Rh(CH2CHCH2)3 adsorbed on Rh(111) precovered with 5.1 H per nm², 1.57 nm² cell by optB88-vdW//rev-vdW-DF2 (remark: the same calculation in rev-vdW-DF2 missed its lab check on clean surfaces; it may split as it lands) -> change in adsorption energy relative to the clean surface (positive = weaker binding) 0.01 eV
SiH4 adsorbed on Mo(110) precovered with 8.9 Cl per nm², 1.12 nm² cell by rev-vdW-DF2 (remark: this method missed its lab check on clean surfaces; an adsorbed state may be short-lived; it may split as it lands; it binds differently on the clean surface) -> change in adsorption energy relative to the clean surface (positive = weaker binding) 2.27 eV
Al(CH3)3 adsorbed on Al-terminated θ-CuAl2(001) precovered with 8.2 Cl per nm², 1.46 nm² cell by RPBE//rev-vdW-DF2 (remark: the same calculation in rev-vdW-DF2 missed its lab check on clean surfaces; the surface itself rearranges; it binds differently on the clean surface) -> change in adsorption energy relative to the clean surface (positive = weaker binding) 0.74 eV
NH3 adsorbed on Ru(0001) precovered with 1.3 chd per nm², 1.59 nm² cell, chd: 1,3-cyclohexadiene by optB88-vdW//rev-vdW-DF2 (remark: the same calculation in rev-vdW-DF2 missed its lab check on clean surfaces; the search may have missed a lower arrangement of the layer; the clean surface's cell may differ in width) -> change in adsorption energy relative to the clean surface (positive = weaker binding) 0.19 eV
atomic H adsorbed on Ir(111) precovered with 1.2 (MeCp) per nm², slab area 1.61 × 10⁻¹⁴ cm² per cell by r2SCAN+rVV10//rev-vdW-DF2 (remark: the same calculation in rev-vdW-DF2 missed its lab check on clean surfaces; the clean surface's cell may differ in width) -> change in adsorption energy relative to the clean surface (positive = weaker binding) 0.08 eV
Ni(acac)2 adsorbed on Ni/Si-terminated NiSi(111) precovered with 2.6 Si per nm², 1.54 nm² cell, acac: acetylacetonate by optB88-vdW//rev-vdW-DF2 (remark: the same calculation in rev-vdW-DF2 missed its lab check on clean surfaces; it binds differently on the clean surface) -> change in adsorption energy relative to the clean surface (positive = weaker binding) 0.81 eV
atomic H adsorbed on Co/Si-terminated CoSi(100) precovered with 3.8 CO per nm², 1.56 nm² cell by optB88-vdW//rev-vdW-DF2 (remark: the same calculation in rev-vdW-DF2 missed its lab check on clean surfaces; the clean surface's cell may differ in width) -> change in adsorption energy relative to the clean surface (positive = weaker binding) 0.02 eV